Simulation summary

Task: estimate the r2SCAN result for delta-AuSn (P63/mmc).
Answer: rms displacement at 298 K (Au, c) 0.089 Å, rms displacement at 298 K (Au, perpendicular to c) 0.136 Å, rms displacement at 298 K (Sn, c) 0.122 Å and rms displacement at 298 K (Sn, perpendicular to c) 0.111 Å

Task: estimate the r2SCAN+U result for tetragonal CaCoFeF₆ (P4₂nm, no. 102).
Answer: rms displacement at 298 K (Ca, c) 0.087 Å, rms displacement at 298 K (Ca, perpendicular to c) 0.104 Å, rms displacement at 298 K (Co, c) 0.079 Å, rms displacement at 298 K (Co, perpendicular to c) 0.091 Å, rms displacement at 298 K (Fe, c) 0.081 Å and rms displacement at 298 K (Fe, perpendicular to c) 0.093 Å

Q: What does r2SCAN give for hexagonal Ba₃YRu₂O₉ (P6₃/mmc, no. 194)?
A: The rms displacement at 298 K (O, c) is 0.095 Å and the rms displacement at 298 K (O, perpendicular to c) is 0.098 Å.

Task: estimate the r2SCAN result for orthorhombic Fe₃Co (Cmmm, no. 65).
Answer: rms displacement at 298 K (Fe, a) 0.060 Å, rms displacement at 298 K (Fe, b) 0.060 Å, rms displacement at 298 K (Fe, c) 0.060 Å, rms displacement at 298 K (Co, a) 0.059 Å, rms displacement at 298 K (Co, b) 0.059 Å and rms displacement at 298 K (Co, c) 0.059 Å

Q: What does r2SCAN give for C14 NbCo₂ (P6₃/mmc, no. 194)?
A: The rms displacement at 298 K (Nb, c) is 0.085 Å, the rms displacement at 298 K (Nb, perpendicular to c) is 0.084 Å, the rms displacement at 298 K (Co, c) is 0.070 Å and the rms displacement at 298 K (Co, perpendicular to c) is 0.078 Å.

Task: estimate the r2SCAN+rVV10 result for CuSeO3 (P21/c).
Answer: rms displacement at 298 K (Cu, a) 0.097 Å, rms displacement at 298 K (Cu, b) 0.092 Å, rms displacement at 298 K (Cu, c) 0.085 Å, rms displacement at 298 K (Se, a) 0.086 Å, rms displacement at 298 K (Se, b) 0.081 Å and rms displacement at 298 K (Se, c) 0.079 Å

Task: estimate the r2SCAN result for triclinic CuU₃O₁₀ (P1̄, no. 2).
Answer: rms displacement at 298 K (O, a) 0.106 Å, rms displacement at 298 K (O, b) 0.107 Å and rms displacement at 298 K (O, c) 0.103 Å

Task: estimate the r2SCAN+U result for NaGe2VO6 (C2/c).
Answer: rms displacement at 298 K (V, a) 0.063 Å, rms displacement at 298 K (V, b) 0.066 Å, rms displacement at 298 K (V, c) 0.066 Å, rms displacement at 298 K (O, a) 0.082 Å, rms displacement at 298 K (O, b) 0.092 Å and rms displacement at 298 K (O, c) 0.087 Å

Task: estimate the r2SCAN result for orthorhombic CaSc₂S₄ (Pnma, no. 62).
Answer: rms displacement at 298 K (Ca, a) 0.119 Å, rms displacement at 298 K (Ca, b) 0.089 Å, rms displacement at 298 K (Ca, c) 0.101 Å, rms displacement at 298 K (Sc, a) 0.090 Å, rms displacement at 298 K (Sc, b) 0.081 Å and rms displacement at 298 K (Sc, c) 0.083 Å

Task: estimate the r2SCAN+U result for monoclinic Ag₄Ni₃Sb₂O₁₀ (C2/m, no. 12).
Answer: rms displacement at 298 K (Ag, a) 0.116 Å, rms displacement at 298 K (Ag, b) 0.120 Å, rms displacement at 298 K (Ag, c) 0.094 Å, rms displacement at 298 K (Ni, a) 0.067 Å, rms displacement at 298 K (Ni, b) 0.069 Å and rms displacement at 298 K (Ni, c) 0.095 Å

Task: estimate the r2SCAN result for hexagonal Zr₆CoGa₂ (P6̄2m, no. 189).
Answer: rms displacement at 298 K (Zr, c) 0.085 Å, rms displacement at 298 K (Zr, perpendicular to c) 0.077 Å, rms displacement at 298 K (Co, c) 0.088 Å, rms displacement at 298 K (Co, perpendicular to c) 0.086 Å, rms displacement at 298 K (Ga, c) 0.115 Å and rms displacement at 298 K (Ga, perpendicular to c) 0.080 Å

Q: What does r2SCAN+U give for monoclinic La₂CoHfO₆ (P2₁/c, no. 14)?
A: The rms displacement at 298 K (La, a) is 0.075 Å, the rms displacement at 298 K (La, b) is 0.075 Å, the rms displacement at 298 K (La, c) is 0.075 Å, the rms displacement at 298 K (Co, a) is 0.069 Å, the rms displacement at 298 K (Co, b) is 0.070 Å and the rms displacement at 298 K (Co, c) is 0.067 Å.